{"compound": "Re3Ru", "space_group": "Imm2", "system": "(100) surface, 4.1 Å film", "method": "DFT (PBEsol)", "surface energy [J/m2]": 3.73}
{"compound": "HfCo6Ga5", "space_group": "Cmmm", "system": "(010) surface, 6.1 Å film", "method": "DFT (r2SCAN)", "remark": "doubtful", "magnetic moment [μB/atom]": 0.42}
{"compound": "monteponite (CdO)", "system": "(001)-oriented surface, slab thickness = 16.5 Å", "method": "DFT (r2SCAN)", "share of 589 nm light that the free film absorbs [%]": 5.595, "share of 193 nm light that the free film absorbs [%]": 21.74}
{"compound": "AgInSe₂", "space_group": "R3̄m, #166", "method": "vdW-DF", "density of states within about 0.4 eV of the Fermi level [states/eV per atom]": 0.347}
{"compound": "ordered Rb₀.₅K₁.₅NaAs", "space_group": "P3m1, #156", "system": "V_Rb (q = 0), cell size N_atoms = 32", "method": "BEEF-vdW", "remark": "doubtful", "net spin moment of the cell [μB]": 0.496, "largest spin moment on one atom [μB]": 0.046}
{"compound": "Ga₂SSe₂", "space_group": "I4₁md, #109", "system": "S_Se (q = 0), cell size N_atoms = 50", "method": "DFT (r2SCAN)", "mean outward shift of the defect site's first shell of neighbours [Å]": -0.043, "largest shift of a host atom [Å]": 0.082}
{"compound": "ZrPd₅Zn₄ (110)", "space_group": "P4/mmm, #123", "system": "slab thickness = 8.5 Å", "method": "HSEsol", "calculated band gap [eV]": 0.00}
{"compound": "FePd₆Au₅ (010)", "space_group": "Cmmm, #65", "system": "slab thickness = 6.0 Å", "method": "DFT (PBEsol)", "mean distance to the nearest neighbour [Å]": 2.702, "distance between the film's outermost nuclei [Å]": 4.015, "shortest distance between two atoms [Å]": 2.639}